Calculations on the (111) surface of LaSc8Mg23 (P4/mmm) with DFT-r2SCAN yield a surface energy of 0.96 J/m2. With DFT-r2SCAN, we obtain for Bi2 Ir1 Pd7 Sb6 (P-3m1, no. 164) a density of 10.31 g/cm³, an energy above competing phases of 48 meV/atom, a cohesive energy of 3.83 eV/atom and a states at Fermi level of 0.55 per eV per atom. Calculations on TlTaNb12O33 (Pmmm) with DFT-r2SCAN yield a shear modulus of 35 GPa and a Young's modulus of 91 GPa. With DFT-r2SCAN, we obtain for Ca1 Cu1 F1 O4 V1 (C2/c, no. 15) a bulk modulus of 73 GPa.